DFT results

When rutile-type TiO2 ((001) film, in-plane lattice fixed 25% of the way from stress-free to that of IrO2, P42/mnm structure) is calculated with G0W0@PBEsol on r2SCAN+rVV10 geometries (remark: not checked against measurements), the computed band-gap energy is 3.57 eV.
We ran HSE06 on r2SCAN+rVV10 geometries on wurtzite AlN with Er on 25% of the cation sites (stress-free, one quasi-random Al36Er12N48 cell) (remark: this method missed its lab check; 4f levels left out) and found that its computed band-gap energy (counting any defect levels) is 4.27 eV.
When defective monoclinic ZrO2 (P21/c) containing non-charge-compensated O vacancies, 4.69% of O sites (unstrained Zr32O61 supercell) is calculated with HSE06 on r2SCAN+rVV10 geometries (remark: not checked against measurements), the computed band-gap energy (counting any defect levels) is 1.43 eV.
When B3-type ZnO with Cd at 16.7% cation-site occupancy (zero stress, one Zn40Cd8O48 special quasirandom structure (SQS)) is calculated with HSE06 on r2SCAN+rVV10 geometries (remark: this method missed its lab check), the computed band-gap energy (counting any defect levels) is 2.05 eV.
When an antiparallel bilayer of H-WTe2 on H-MoTe2 in AbA CbC stacking (anion positions in capital letters, lowest plane first, strained to remove the lattice mismatch) is calculated with rev-vdW-DF2 with spin-orbit coupling (remark: not checked against measurements), the computed band-gap energy is 0.71 eV.
When 2L WSSe (SeWS–SWSe, AbA BcB stacking) (stacking listed bottom to top, anions in uppercase) is calculated with rev-vdW-DF2 with spin-orbit coupling (remark: not checked against measurements), the computed band-gap energy is 0.96 eV.
We ran DFT-r2SCAN on ZrO2 in the polar orthorhombic Pca2_1 structure with La replacing 6.25% and Ga replacing 6.25% of the cations, charge-balanced by vacancies on 3.12% of the O sites (zero stress, one Zr28La2Ga2O62 special quasirandom structure (SQS)) (remark: not checked against measurements; the polar phase is strongly distorted) and found that its computed band-gap energy (counting any defect levels) is 4.03 eV.
When ZrO2 in the tetragonal P42/nmc phase with 3.12% silicon substitution on the cation sublattice (zero stress, one Zr31SiO64 special quasirandom structure (SQS)) is calculated with DFT-HSE06 (remark: not checked against measurements), the computed band-gap energy (counting any defect levels) is 5.74 eV.